Simulation summary

When La,Ge-codoped t-Hf0.5Zr0.5O2 (P42/nmc) with 12.5% La and 6.25% Ge on the cation sublattice and 3.12% of O sites vacant for charge compensation (no applied stress, one SQS realization with cell contents Hf13Zr13La4Ge2O62) is calculated with LDA (remark: not checked against measurements; the tetragonal cell is distorted, and is tetragonal only on average), the shortest pseudocubic lattice parameter is 5.071 Å, the intermediate edge length of the pseudocubic cell is 5.116 Å and the largest of the three pseudocubic cell lengths is 5.145 Å.

When Ga on Si's site next to interstitial Fe in diamond cubic Si (space group Fd-3m) (charge +1, spin 2, about Cs symmetry, nucleus: Ga with 4 Si at 2.34 to 2.49 Å and 1 Fe at 2.43 Å, part of the defect, 2.43 Å from the atom with the most spin) is calculated with PBEsol on HSE06 geometries (remark: the isotropic part lacks core polarization), the Fermi contact term for ⁶⁹Ga is -10.1 MHz and the b(⁶⁹Ga) (axial hf term, A∥ = a + 2b) is -4.32 MHz.

When the reaction O-H* + Hf(NMe2)4 → O-Hf(NMe2)3* + HNMe2 (Hf(NMe2)4 = tetrakis(dimethylamido)hafnium) at a full inhibitor layer of trimethoxy(propyl)silane (bound by Si(nPr)(OMe)3 + H* → SiC5H13O2* + CH4O; 1.8 per nm²) on TiN(111), with a full layer of O in the places of the next N, and H on one O in three (1.62 nm² cell, gas at 10 Pa) is calculated with transition-state theory on rev-vdW-DF2//r2SCAN+rVV10 (remark: not checked against measurements; a surface atom is drawn up, over an unknown barrier; an unconfirmed saddle; the separated products may be too high; with estimated vibrations), the log10 of the net rate per site in s⁻¹ at 150 °C, for this reaction in the absence of competing ones is -29.2, the log10 of the net rate per site in s⁻¹ at 250 °C, for this reaction in the absence of competing ones is -24.7 and the log10 of the net rate per site in s⁻¹ at 350 °C, for this reaction in the absence of competing ones is -21.6.

We ran HSE06-D3(BJ)//r2SCAN+rVV10 on the reaction Si2H6(g) + H* → SiH3* + SiH4(g) (exchange with a surface group; the molecule's Si atom gives one of its own H atoms to the leaving group, and takes the surface's) at a surface Ge atom on H-covered Ge(110) (1.36 nm² cell) (remark: not checked against measurements) and found that its adsorption energy prior to reaction, negative for binding is -0.36 eV, its reaction energy with both reactants and products at infinite separation is -0.44 eV, its reaction energy ΔE, separated reactants → adsorbed products (before desorption) is -0.67 eV and its energy cost of desorbing the gaseous product from the surface is 0.22 eV.

We ran optB88-vdW//r2SCAN+rVV10 on isopropoxodimethylaluminium adsorbed on a full inhibitor layer of acetic acid (bound by AcOH → C2H3O2* + ½ H2; 7.4 per nm²), less one molecule per cell, on bare (110) face of tungsten (simulation cell cross-section 1.48 nm²) (remark: not checked against measurements; a better pose may have been missed; the adsorbed precursor has a lower state, perhaps behind a barrier) and found that its E_ads of the molecule (negative = bound) is -0.57 eV.

When aluminum-site indium in cubic Al3Sc (scandium trialuminide) (space group Pm-3m) is calculated with PBEsol (remark: not checked against measurements), the formation energy relative to the most stable In site in the extreme Al-rich limit, where a native defect has zero formation energy is 0.00 eV, the formation energy relative to the most stable In site in the extreme Sc-rich limit, where a native defect has zero formation energy is 0.00 eV and the E_f − E_f,min for In sites at mid-range chemical potentials is 0.00 eV.

When the vacancy in fcc cobalt is calculated with RPBE (remark: this method missed its lab check), the ΔE^f (hydrostatic, ΔV/V0 = -1.5%) is -64 meV, the ΔE^f (hydrostatic, ΔV/V0 = +1.5%) is 56 meV, the E_f(ε) − E_f(0) for biaxial strain ε = -2% in the (111) plane is -159 meV, the E_f(ε) − E_f(0) for biaxial strain ε = +2% in the (111) plane is 77 meV, the ΔE^f (σ ∥ [100], ε = -1%) is -17 meV and the ΔE^f (σ ∥ [100], ε = +1%) is 5 meV.

We ran transition-state theory on HSE06-D3(BJ)//r2SCAN+rVV10 on the etch step *Ga + *OH + HF(g) + HF(g) → *Ga-F + HF(g) + H2O(g) (HF turning OH into H2O, with a second HF as the proton's relay) on GaN(10-10), with one OH on each top Ga and one H on each top N (0.99 nm² cell) (remark: not checked against measurements; a higher saddle may lie on the way; the products lie above the transition state; the saddle covers only a later part of the step) and found that its log₁₀ k at 25 °C (barrier crossing from the start of the path, k in s⁻¹) is 8.8, its log₁₀ k at 250 °C (barrier crossing from the start of the path, k in s⁻¹) is 10.2 and its log₁₀ k at 600 °C (barrier crossing from the start of the path, k in s⁻¹) is 10.9.

When Ga-substituted Al0.75Sc0.25N in the zinc blende structure, with a Ga cation site fraction of 16.7% (no applied stress, one SQS realization with cell contents Al28Sc12Ga8N48) is calculated with LDA (remark: not checked against measurements), the ΔE relative to wurtzite is 85.1 meV per formula unit.

When gaseous Ni(NH3) (name: amminenickel) is calculated with PBE0-D3(BJ)//ωB97X-D3(BJ) (remark: a ground state's spin is unsure), the E(triplet) − E(singlet) is 0.08 eV.

When the reaction O-H* + Hf(NMe2)4 → O-Hf(NMe2)3* + HNMe2 (Hf(NMe2)4 = tetrakis(dimethylamido)hafnium) at a full inhibitor layer of 2,2,6,6-tetramethyl-3,5-heptanedione (enol) (bound by Hthd + OH* → C11H19O2* + H2O; 1.7 per nm²) on amorphous HfO2 with 6.7 OH/nm² (A = 1.19 nm², P = 10 Pa) is calculated with transition-state theory on r2SCAN+rVV10 (remark: not checked against measurements; a surface atom is drawn up, over an unknown barrier; an unconfirmed saddle; one patch of a glass that a learned potential made; with estimated vibrations), the log10 of the net rate per site in s⁻¹ at 150 °C, for this reaction in the absence of competing ones is -20.3, the log10 of the net rate per site in s⁻¹ at 250 °C, for this reaction in the absence of competing ones is -17.5 and the log10 of the net rate per site in s⁻¹ at 350 °C, for this reaction in the absence of competing ones is -15.5.

We ran LAK on r2SCAN geometries on an O atom (bonded to 1 In and 2 Ga; 2.85 Å from the defect) at an O vacancy (charge 0; the missing O was bonded to 1 In, 2 Ga and 1 Zn; nearest metals In at 1.6 Å, Zn at 2.0 Å, Ga at 2.3 Å, Ga at 2.5 Å and Ga at 2.8 Å) in InGaZnO4 in the amorphous phase (remark: such values missed their lab check; a learned potential made the glass) and found that its ¹⁷O quadrupole coupling constant (C_Q) is 5.26 MHz.